Calculated properties

crystal, case, theory, remark, result
adsorbed AlCl on the Al/Ni-terminated (110) surface of NiAl, in-plane cell area 0.94 nm², rev-vdW-DF2, not checked against measurements; lies above a mixture of thinner and denser layers in rev-vdW-DF2, mean adsorption energy per adsorbate (negative if bound) (3.2 per nm²) -2.37 eV; mean adsorption energy per adsorbate (negative if bound) (4.3 per nm²) -2.39 eV; mean adsorption energy per adsorbate (negative if bound) (5.3 per nm²) -2.41 eV
H₂ as a molecular interstitial in an amorphous InGaZnO₄ model obtained by cooling at 3 K ps⁻¹, mean over near-void sites, HSE06 + transition-state theory with r2SCAN prefactors, a learned potential made the glass; not checked against measurements, "log10 of the lowest-barrier hop's rate per second (charge 0, H2 moves to another place, at 100 °C) -0.1; log10 of the lowest-barrier hop's rate per second (charge 0, H2 moves to another place, at 250 °C) 3.5; log10 of the lowest-barrier hop's rate per second (charge 0, H2 moves to another place, at 400 °C) 5.5"